Computed values

r2SCAN+rVV10//rev-vdW-DF2 gives the surface reaction MoCl5(ads) + B(ads) → MoCl4(ads) + BCl(ads) on Mo(110) bearing 23.2 preadsorbed B per nm² (periodic surface cell of 1.12 square nanometres) (remark: the same calculation in rev-vdW-DF2 missed its lab check on clean surfaces' barriers; an adsorbed state may be short-lived; the barrier may be too low, as DFT didn't follow the whole path; DFT didn't follow the whole path) an ETS − E(separately adsorbed products) of 3.21 eV. r2SCAN+rVV10//rev-vdW-DF2 gives the breakdown of surface-bound Al(CH3)3 to adsorbed Al(CH3)2 and CH3 fragments on Al-terminated θ-CuAl2(001) already covered by 2.2 × 10¹⁴ acac ligands/cm² (1.83 nm² cell, acac: acetylacetonate) (remark: the same calculation in rev-vdW-DF2 missed its lab check on clean surfaces' barriers; the surface itself rearranges; the layer rearranges into a higher form than its reference, and a lower one may exist; the layer has a lower arrangement that the search missed; the barrier may be too low, as DFT didn't follow the whole path; getting through the layer probably has a higher barrier) an ETS − E(separately adsorbed products) of 1.57 eV. rev-vdW-DF2 predicts that the reaction HCOOH* → HCO* + OH* on Ru(0001) precovered with 1.3 (EtCp) per nm² (periodic surface cell of 1.59 square nanometres) (remark: this method missed its lab check on clean surfaces' barriers; an adsorbed state may be short-lived) has an ETS − E(separately adsorbed products) of 0.82 eV. RPBE//rev-vdW-DF2 gives the decomposition of MoO2Cl2* to MoO2Cl* + Cl* over silicon-terminated tetragonal MoSi2(112) with preadsorbed oxygen (12.1 atoms/nm²) (periodic surface cell of 1.24 square nanometres) (remark: the surface itself rearranges; the layer rearranges into a higher form than its reference, and a lower one may exist; the layer has a lower arrangement that the search missed; the saddle has no imaginary mode on a rigid slab; may include a further rebuilding of the surface; DFT didn't follow the whole path) an ETS − E(separately adsorbed products) of 1.78 eV. r2SCAN+rVV10//rev-vdW-DF2 predicts that the reaction Co(NO)* → Co* + NO* on Co/Si-terminated CoSi(100) precovered with 15.4 Si per nm² (periodic surface cell of 1.17 square nanometres) (remark: the same calculation in rev-vdW-DF2 missed its lab check on clean surfaces' barriers; the surface itself rearranges; the layer rearranges into a higher form than its reference, and a lower one may exist; the energy of spin polarization is rev-vdW-DF2's; the program warned about an electronic state; the slab's lower magnetic state isn't used) has an ETS − E(separately adsorbed products) of 2.04 eV. rev-vdW-DF2 gives the surface reaction *HCl → *Cl + *H on the Ir(111) surface already carrying 6.8 chlorine atoms per nm² (periodic surface cell of 1.03 square nanometres) (remark: this method missed its lab check on clean surfaces' barriers) an ETS − E(separately adsorbed products) of 0.91 eV. rev-vdW-DF2 gives the reaction cyclo[CCHCHCHCH]* → cyclo[CCCHCHCH]* + H* on Al/Sc-terminated Al3Sc(111) precovered with 13.8 Al per nm² (periodic surface cell of 1.16 square nanometres) (remark: this method missed its lab check on clean surfaces' barriers; the surface itself rearranges; an adsorbed state may be short-lived) an ETS − E(separately adsorbed products) of 0.79 eV. RPBE//rev-vdW-DF2 gives the surface reaction C2H2(ads) → CHC(ads) + H(ads) on NiAl(110) (Al/Ni termination, Al precoverage 12.8 nm⁻²) (periodic surface cell of 0.94 square nanometres) (remark: an adsorbed state may be short-lived; the barrier may be too high, as the path starts above the reactants' lowest state) an ETS − E(separately adsorbed products) of 0.61 eV. rev-vdW-DF2 gives the elementary step Si2H6_ad → 2 SiH3_ad on Rh(111) with a Cl precoverage of 6.0 × 10¹⁴ atoms/cm² (periodic surface cell of 1.01 square nanometres) (remark: this method missed its lab check on clean surfaces' barriers; a bond is so stretched that an adsorbate may be little more than its pieces; an adsorbed state may be short-lived; the path may rise further; only an estimate, as no saddle converged; further bonds break past the saddle) an ETS − E(separately adsorbed products) of 3.27 eV. r2SCAN+rVV10//rev-vdW-DF2 gives the reaction CH4* → CH3* + H* on Al-terminated RuAl(100) precovered with 5.6 CH3 per nm² (periodic surface cell of 1.07 square nanometres) (remark: the same calculation in rev-vdW-DF2 missed its lab check on clean surfaces' barriers; the layer rearranges into a higher form than its reference, and a lower one may exist) an ETS − E(separately adsorbed products) of 1.11 eV. optB88-vdW//rev-vdW-DF2 predicts that the reaction Si2H6* → SiH3SiH2* + H* on Si-terminated CoSi2(111) precovered with 6.3 CH2CHCH2 per nm² (periodic surface cell of 1.12 square nanometres) (remark: the same calculation in rev-vdW-DF2 missed its lab check on clean surfaces' barriers; the surface itself rearranges; the layer rearranges into a higher form than its reference, and a lower one may exist; the search may have missed a lower arrangement of the layer; the barrier may be too low, as DFT didn't follow the whole path; a lower path may have been missed) has an ETS − E(separately adsorbed products) of 1.20 eV. optB88-vdW//rev-vdW-DF2 gives hydrogen transfer to the surface (Si3H8* → SiH3SiHSiH3* + H*) on Si-terminated C54-TiSi2(111) with an initial Cl adatom density of 10.3 nm⁻² (periodic surface cell of 1.36 square nanometres) (remark: the same calculation in rev-vdW-DF2 missed its lab check on clean surfaces' barriers; the surface itself rearranges; the layer rearranges into a lower form than its reference; an adsorbed state may be short-lived; the layer rearranges into a higher form than its reference, and a lower one may exist; the layer has a lower arrangement that the search missed; counts from the reactant's rearranged layer; the top may be too high, as its layer is in a higher form than the reactant's; may include a further rebuilding of the surface) an ETS − E(separately adsorbed products) of 1.96 eV.